Calculated properties

Crystal, Symmetry, Case, Theory, Remark, Result
thallium bismuth telluride, R-3m, -, HSE03, -, computed E_g 0.7 eV
Ge3Si2C, P3m1, "(11-20) surface, 7.4 Å film", PBE+D3, -, EA 4.6 eV
epsilon-molybdenum trioxide, -, -, GLLB-SC, doubtful, effective mass of electrons 1.06 m0
MgZn2O3, P31m, "neutral Zn vacancy (V_Zn) (site 2 of 2), 36-atom cell", revPBE, -, net spin magnetisation per cell 1.914 μB; largest local magnetic moment (spin contribution) 0.177 μB
Sn2GeSiO8, Cmm2, "neutral O vacancy (V_O) (site 4 of 4), 24-atom cell, from the pure elements", PBEsol, -, ΔE_f 4.3 eV
Ta2NbC3(10-10) surface, P-3m1, 8.2 Å film, optB88-vdW, -, WF 4.1 eV
Al5B2P7, Cm, "neutral P vacancy (V_P) (next to 2 B), 28-atom cell, from the pure elements", r2SCAN, -, ΔE_f 4.2 eV
SnSiO4(001) surface, P21, 9.4 Å film, PBEsol, doubtful: it includes the strain energy of another functional's geometry, surface energy σ 0.3 J/m2